Calculated properties

* Al (aluminum) (space group Fm-3m), brittle cleavage along a (111) sheet of Pb solutes occupying Al lattice sites, 3.63 Pb per nm² or 1 per 4 primitive cells of the plane, neutral cell, cut between atomic planes 2.30 Å apart: r2SCAN+rVV10 on r2SCAN geometries (remark: not checked against measurements) relaxed work of separation (both faces together) 1.003 J/m²
* ReCoB (space group Pnma), r2SCAN structure, axes b < a < c: r2SCAN + Boltzmann transport with a constant mean free path (remark: this method missed its lab check; so anisotropic that a polycrystal's value can lie far from the mean) apparent carrier density from the size of the mean Hall coefficient at 295 K 3.16 ×10²² cm⁻³, Hall mobility at 295 K per nm of mean free path 1.46 cm²/(V s)
* first transition state in the aqueous cleavage of the Si-Si bond of SiF-Si at a corner of a ten-atom cage cut from silicon and capped with H, as on a (111) face (a cluster model of silicon) by water, 3 further explicit waters, in pure water, associative path; at this point: Si-O forms: ωB97M-V/SMD//B3LYP-D4 Si-Si Wiberg bond order (bond to the leaving group) 0.87, intrinsic atomic orbital charge on the central Si 0.72 e, intrinsic atomic orbital charge on the leaving Si 0.11 e, Si-O Wiberg bond order (forming bond) 0.45
* AlCl adsorbate on Co(0001): detailed balance with unit sticking on rev-vdW-DF2 (remark: this method missed its lab check on binding energies) log10 of the desorption rate constant in s⁻¹ (200 °C) -12.2, log10 of the desorption rate constant in s⁻¹ (300 °C) -7.4, log10 of the desorption rate constant in s⁻¹ (400 °C) -4.1
* VN (vanadium nitride) (space group P-6m2), Cu diffusion via vacancies, on N's site, paired with a vacancy of N: r2SCAN Bader charge of Cu (in the lowest state) -0.85 e, magnetic moment of Cu (in the lowest state) 0.0 μB, relaxation volume (in the lowest state) 10.3 Å³, shortest Cu-V distance (in the lowest state) 2.12 Å, shortest Cu-N distance (in the lowest state) 2.40 Å
* WHOCl₃ adsorbate on W(110): r2SCAN+rVV10//rev-vdW-DF2 (remark: the same calculation in rev-vdW-DF2 missed its lab check; some starts fell apart, so it may be short-lived) formation energy (against W(s), HCl(g), H2O(g) and H2(g)) -5.77 eV
* a Ge dangling bond (backed by two O and one Ge) with added H near the interface of GeO2 on Ge(001) (model 2), 1.2 Å into the amorphous GeO2 from interface 1: HSE06 (remark: one site in one model; a lower structure may be missing; not checked against measurements) passivation reaction energy (negative if exothermic) exchanging atoms with H2 molecules (Fermi level at mid-gap of Ge) -0.68 eV
* Se-substitutional Cr in freestanding ML 2H-MoSe₂: rev-vdW-DF2 (remark: such values missed their lab check) transition level above valence band (+1/0) 0.08 eV, transition level below conduction band (+1/0) 1.41 eV, transition level relative to the vacuum level (+1/0) -5.45 eV, transition level above valence band (0/-1) 0.98 eV, transition level below conduction band (0/-1) 0.51 eV, transition level relative to the vacuum level (0/-1) -4.55 eV
* neutral Re atom interacting with a second neutral Re atom in vacuum, lowest electronic state found, relative to the separate atoms: scalar-relativistic LDA (remark: not checked against measurements) interaction energy (0.45 Å apart) 7400.7 eV, interaction energy (0.5 Å apart) 5200.8 eV, interaction energy (0.6 Å apart) 2619.5 eV, interaction energy (0.7 Å apart) 1416.7 eV, interaction energy (0.8 Å apart) 800.0 eV, interaction energy (0.9 Å apart) 462.7 eV
* association complex formed by MoO₂I₂ and AlH(CH₃)₂ in the gas phase before they exchange ligands to yield MoH(O)₂I and Al(CH₃)₂I, singlet: ωB97X-D3(BJ) Al-I distance (bond that the reaction forms) 4.04 Å, Al-I Mayer bond order (bond that the reaction forms) 0.00
* Sb in place of one N atom in the top plane of the TiN(100) surface, Sb relaxes off the site: RPBE on rescaled rev-vdW-DF2 geometries (remark: the same calculation in rev-vdW-DF2 missed its lab check on pure metals) substitution energy (Sb taken from gaseous SbH3 minus 3/2 H2, N returned to gaseous NH3 minus 3/2 H2) -0.87 eV
* Al₃Lu (space group Pm-3m), missing Lu atom (VLu): r2SCAN (remark: this method missed its lab check on diffusion in compounds; a lower path may exist) migration barrier 4.04 eV, activation energy of diffusion, formation plus migration (stoichiometric crystal at 300 °C) 5.35 eV
* low-density amorphous InGaZnO₄ (5.24 g/cm³), O atom (bonded to 3 In and 1 Ga; 3.06 Å from the defect) at interstitial H (charge +1; as a hydroxyl; nearest metals Zn at 2.4 Å, Zn at 2.4 Å, In at 2.7 Å, In at 2.7 Å and In at 2.7 Å): r2SCAN (remark: not checked against measurements; a learned potential made the glass; without the cell's charged background, about 0.2 eV higher per unit of positive charge; with the core hole its sign may differ) initial-state O 1s binding-energy shift (relative to its element's mean in the defect-free film) 0.05 eV, initial-state O 1s binding-energy shift (relative to the same atom without the defect) 0.04 eV
* gaseous VOBr, name: bromooxovanadium: ωB97M-V without VV10//ωB97X-D3(BJ) dipole moment 2.76 D
* gaseous ZnEt2(thf), name: diethyl(tetrahydrofuran)zinc: ωB97M-V without VV10//ωB97X-D3(BJ) dipole moment 3.37 D
* a free-standing (101) film of 3 cation layers cut from tetragonal (P42/nmc) ZrO2, indexed on a 3.6 × 3.6 × 5.2 Å cell, with 4 × (O replaced by 2 F) on each face per 45 Å² cell: PBEsol on r2SCAN+rVV10 geometries (remark: not checked against measurements) energy of the crystal that it was cut from relative to the bulk monoclinic (P21/c) phase 78.7 meV per cation
* tetragonal P42/nmc ZrO₂ co-doped with La on 3.12% of cation sites and F on 1.56% of anion sites, stress-free, one quasi-random Zr31LaO63F cell: HSE06 (remark: the same calculation in r2SCAN+rVV10 missed its lab check) mean static permittivity (at fixed strain) 55.4, lowest principal static permittivity (at fixed strain) 19.2, middle principal static permittivity (at fixed strain) 71.6, highest principal static permittivity (at fixed strain) 75.5
* bixbyite In2O3 (space group Ia-3), N on O's site next to interstitial F, charge -1, spin 1/2, about C1 symmetry, nucleus: In with 5 O at 2.11 to 2.24 Å and 1 N at 2.19 Å, 2.19 Å from the atom with the most spin: HSE06 (remark: a lower, rearranged state exists; the isotropic part lacks core polarization) isotropic ¹¹⁵In hyperfine coupling a -155 MHz, axial ¹¹⁵In hyperfine coupling b (A∥ = a + 2b) -2.45 MHz
* Pca2_1 HfO₂ (111) slab in vacuum (5 cation layers), polar axis c, with 2 H2O taken up on each face and 1 × (H⁺ taken off on the positive face and H⁺ added on the negative face) per 45 Å² cell: r2SCAN+rVV10 (remark: not checked against measurements) mean cation Bader charge in cation layer 1 (counted from the polarization's positive face) 2.66 e, mean cation Bader charge in cation layer 2 (counted from the polarization's positive face) 2.67 e, mean cation Bader charge in cation layer 3 (counted from the polarization's positive face) 2.66 e, mean cation Bader charge in cation layer 4 (counted from the polarization's positive face) 2.67 e, mean cation Bader charge in cation layer 5 (counted from the polarization's positive face) 2.65 e
* single H2O inserted into amorphous In-Ga-Zn oxide (5:1:3 cation ratio) as an intact molecule or an OH pair, at a site beside a void where it rests at charge 0 as two hydroxyls, with O bonded to In at 2.09 Å, In at 2.21 Å, and O bonded to Zn at 2.06 Å, In at 2.16 Å, In at 2.45 Å, Fermi level at the conduction band minimum, against water vapour: HSE06 (relaxed in HSE06) (remark: a learned potential made the glass; not checked against measurements, and a related check on crystals missed; without dispersion; one site in one model; includes a lasting rearrangement of the glass) formation energy (charge 0) -1.18 eV
* clean C54 TiSi₂(001) surface, N atom (in C8H24N4Ta; bonded to 2 C and Ta; N-C 1.44 to 1.45 Å, N-Ta 2.03 Å) of reacted Ta(NMe2)5 (split into C8H24N4Ta (on Si and Ti) and C2H6N (on Ti)), coverage 0.64 per nm²: RPBE ΔSCF on r2SCAN+rVV10 geometries (remark: its lab check passed, but had no case like this; the thin slab distorts; the surface is metastable, as it has a lower form; other products may be lower) core-level N 1s binding energy (from the Fermi level, calibrated to one measured line) 398.07 eV
* cleavage of the Ga–P bond by aqueous OH⁻ in the Ga(OH)₂(H₂O)-PH₂ cluster model of GaP, 2 further explicit waters, etchant at 1 mol/L, hydrolysis: B3LYP-D4/C-PCM (remark: this method missed its lab check; the metal has fewer neighbors than in many solids, so may react far more easily than its film; the metal may hold too few waters; ωB97M-V's barriers on metals are below measured ones) Gibbs energy rise at 25 °C (between the two points that set ωB97M-V's barrier) 111.6 kJ/mol
* amorphous gallium zinc oxide with an atomic Ga:Zn ratio of 1:1, O atom (neighbours Ga at 1.94 Å (which has 5 O), Ga at 1.97 Å (4 O), Ga at 2.13 Å (5 O), Zn at 2.28 Å (4 O); 1.9 Å from the defect) at an O vacancy (charge +1; the missing O was bonded to 1 Ga and 3 Zn; nearest metals Zn at 1.9 Å, Zn at 2.0 Å, Zn at 2.1 Å, Ga at 2.1 Å and Ga at 3.2 Å): LAK on r2SCAN geometries (remark: not checked against measurements; a learned potential made the glass; this form is never the stable one in HSE06) isotropic ¹⁷O hyperfine coupling -83.0 MHz, principal ¹⁷O hyperfine value (smallest in size) -73.0 MHz, principal ¹⁷O hyperfine value (middle in size) -73.0 MHz, principal ¹⁷O hyperfine value (largest in size) -102 MHz
* one Re atom on free-standing monolayer 1H-MoS2 with two S vacancies, one in each face and as close as they can be: HSE06+rVV10 on r2SCAN+rVV10 geometries (remark: not checked against measurements; leaving the opening costs more) barrier to pass through the sheet from where it lands 2.21 eV
* Si₂N₂O (disilicon dinitride oxide) (space group Cmc2₁), missing Si atom (VSi), charge +1, spin 1/2, about C1 symmetry, nucleus: Si with 1 O at 1.62 Å and 3 N at 1.71 to 1.74 Å, 3.49 Å from the atom with the most spin: r2SCAN on HSE06 geometries (remark: the state is in doubt) net spin on the atom (in its Voronoi cell) 0.001 electrons
* F in the Σ11 (332) symmetric grain boundary with a [1-10] tilt axis in bcc Mo, 1.07 solute atoms per nm²: RPBE (remark: the same calculation in r2SCAN missed its lab check) segregation energy from its most stable site in bulk Mo (negative if bound) (most stable site) -2.09 eV
* gas-phase reaction e + FeCl₂(CO)₂ → CO⁺ + FeCl₂(CO) + 2e: r2SCAN-D4//ωB97X-D3(BJ) (remark: not checked against measurements) thermochemical threshold energy at 0 K 14.62 eV
* trisilylamine adsorbed on Si(111), with one CH3 on each top Si atom, coverage 0.87 per nm², intact: ωB97M-V//r2SCAN+rVV10 (remark: not checked against measurements) adsorption energy (negative if bound) -0.46 eV
* gas-phase dissociative electron attachment e⁻ + MoCp2Br → MoCpBr + Cp⁻: B2GP-PLYP-D3(BJ)//ωB97X-D3(BJ) (remark: not checked against measurements) thermochemical threshold energy at 0 K 2.10 eV
* zinc-blende gallium arsenide, S dopant on an As site (SAs), charge +1, no free-carrier scattering, 1e20 defects/cm³: HSE06 (partly with r2SCAN force constants) + T-matrix and Boltzmann transport (remark: the same calculation in r2SCAN missed its lab check on dopants that give free carriers; the defect's scattering is probably a little low) mean phonon-defect scattering rate (0.5 THz) 0.0056 ns⁻¹, mean phonon-defect scattering rate (1 THz) 0.099 ns⁻¹, mean phonon-defect scattering rate (1.5 THz) 0.72 ns⁻¹, mean phonon-defect scattering rate (2 THz) 5.1 ns⁻¹, mean phonon-defect scattering rate (3 THz) 13 ns⁻¹, mean phonon-defect scattering rate (4 THz) 7.4 ns⁻¹
* amorphous gallium zinc oxide with an atomic Ga:Zn ratio of 2:1, Zn atom (neighbours O at 1.88, 1.92, 2.00 and 2.12 Å; nearest metal Ga at 2.81 Å; 7.08 Å from the defect) at an O vacancy holding one H (charge 0; as H on metal; the missing O was bonded to 2 Ga and 1 Zn; nearest metals Zn at 1.8 Å, Ga at 1.8 Å, Ga at 2.4 Å, Ga at 3.0 Å and Ga at 3.3 Å): LAK on r2SCAN geometries (remark: not checked against measurements; a learned potential made the glass; the isotropic part lacks core polarization; this form is never the stable one in HSE06) isotropic ⁶⁷Zn hyperfine coupling 17.4 MHz, principal ⁶⁷Zn hyperfine value (smallest in size) 16.7 MHz, principal ⁶⁷Zn hyperfine value (middle in size) 16.8 MHz, principal ⁶⁷Zn hyperfine value (largest in size) 18.7 MHz
* amorphous gallium zinc oxide with an atomic Ga:Zn ratio of 1:5, Ga atom (neighbours O at 1.84, 1.86, 1.86 and 1.87 Å; nearest metal Zn at 3.00 Å; 4.69 Å from the defect) at an O vacancy (charge +1; the missing O was bonded to 1 Ga and 2 Zn; nearest metals Zn at 1.5 Å, Zn at 1.8 Å, Ga at 2.9 Å, Zn at 3.0 Å and Zn at 3.5 Å): LAK on r2SCAN geometries (remark: not checked against measurements; a learned potential made the glass; it may ionize in a larger cell; the isotropic part lacks core polarization; this form is never the stable one in HSE06) isotropic ⁶⁹Ga hyperfine coupling 167 MHz, principal ⁶⁹Ga hyperfine value (smallest in size) 161 MHz, principal ⁶⁹Ga hyperfine value (middle in size) 161 MHz, principal ⁶⁹Ga hyperfine value (largest in size) 180 MHz